Computed values

| Compound | System | Method | Remark | Result |
|---|---|---|---|---|
| bare, unpassivated (001) surface of the C54 polymorph of TiSi2 | surface Si atom (bonded to 3 Si and 3 Ti, and to O and Ru of the adsorbate; 0.3 Å below the adsorbate-free surface's top heavy atom) beside reacted RuO4 (split into O3Ru (on Si and Ti) and O (on Si and Ti)), coverage 0.64 per nm² | RPBE ΔSCF on r2SCAN+rVV10 geometries | its lab check passed, but had no case like this; the thin slab distorts; the surface is metastable, as it has a lower form; other products may be lower | EB(Si 2p3/2) (EF = 0, calibrated to one experimental line) 99.99 eV; Si 2p3/2 CLS relative to the substrate component 0.91 eV |
| regular Si-Si bond site near the interface in model 2 of the SiO2/Si(001) stack | 1.9 Å into the Si from interface 1, at a site bonded to 2 O + 2 Si | HISS | one site in one model; the same calculation in HSE06 missed its lab check | effective correlation energy U for defect charge q = +1 -1.23 eV |
| a-InGaZnO4 obtained at a quenching rate of 3 K ps⁻¹ | O atom (bonded to 1 In and 2 Ga; 3.21 Å from the defect) at interstitial H (charge -1; as H on metal; nearest metals In at 1.9 Å, Zn at 1.9 Å, Zn at 2.5 Å, In at 3.2 Å and In at 3.3 Å) | r²SCAN | such values missed their lab check; a learned potential made the glass; usually not the lowest form at this charge; includes a lasting rearrangement of the glass | ¹⁷O quadrupolar coupling constant C_Q 2.16 MHz; EFG asymmetry parameter η 0.10 |
| amorphous Si3N4, surface groups: 4.3 NH2/nm² + 4.3 NH/nm² | Mo(CO)6 adsorbed on a full inhibitor layer of 2,2,6,6-tetramethyl-3,5-heptanedione (enol) (bound by Hthd + NH2* → C11H19O2* + NH3; 1.7 per nm²), less one molecule per cell,, 1.16 nm² cell | ωB97M-V//r2SCAN+rVV10 | not checked against measurements; one patch of a glass that a learned potential made; the reference layer relaxed to a lower form; the slab has a lower form | E_ads of the molecule (negative = bound) -0.74 eV |
| hydroxylated α-cristobalite SiO2(101) with 4.9 single silanols per nm² | reaction O-SiMe3* + H2O2 → O-SiMe2(OMe)* + H2O (oxidant's insertion; following O-H* + SiMe3(NMe2) → O-SiMe3* + HNMe2; the grafted Si is bonded to one O of the surface), 1.63 nm² cell | r2SCAN+rVV10 | - | transition-state Bader charge of the reacting Si atom 3.06 e; transition-state Bader charge of the reacting C atom -0.39 e; transition-state Bader charge of the reacting H atom 0.66 e |
| interstitial O in amorphous In-Ga oxide (In:Ga = 1:1) | charge 0, as a peroxide ion, with O bonded to Ga at 1.92 Å, Ga at 2.08 Å, In at 2.56 Å, and O bonded to Ga at 2.07 Å, In at 2.12 Å | r²SCAN | a learned potential made the glass | d(O–O) 1.519 angstrom; highest harmonic LVM wavenumber of the defect in a rigid host 856 cm⁻¹; mean atoms-in-molecules (AIM) charge of that oxygen -0.71 e |
| wurtzite-type GaN with gadolinium substituted on 33.3% of the cation sites | (0001) film at +3% biaxial strain, one quasi-random Ga32Gd16N48 cell | r2SCAN+rVV10 | not checked against measurements | unit-cell parameter a 3.506 angstrom; c-axis lattice constant 5.196 angstrom |
| bare TiN(100) slab | reaction EtSH → SEt* + H* (by S-H scission, on the surface's metal atoms; EtSH = ethanethiol), 1.16 nm² cell | RPBE//r2SCAN+rVV10 | r2SCAN+rVV10 missed its lab check on barriers; a structure isn't fully relaxed; its electronic state is in doubt | energy barrier with respect to the adsorbed state 0.68 eV; transition-state energy relative to the separated reactants 0.73 eV |